Simulation summary

Bi3B5O12 in Pnma, #62, oxygen vacancy, 4c position, (x, y, z) = (0.34, 0.25, 0.15), growth chemical potentials minimizing the defect's E_form by r2SCAN+rVV10 with HSE06 band edges => midgap formation energy 1.22 eV
double perovskite Ba2MgMoO6 (100) surface, O-terminated, with 2 Ba beneath, from the bulk band edges by HSE06 => conduction band minimum below the vacuum level 1.43 eV
Al2SiO5 in Pnnm, interstitial O by r2SCAN with HSE06 band edges => PL FWHM (300 K, hole capture, initial charge -2) 0.82 eV
SrSn(PO4)2 in C2/c, #15, nitrogen atom occupying an oxygen lattice site, frac. coords [0.16, 0.46, 0.4], Wyckoff symbol 8f by r2SCAN with HSE06 band edges => emission FWHM at 300 K for electron capture in charge state 0 0.81 eV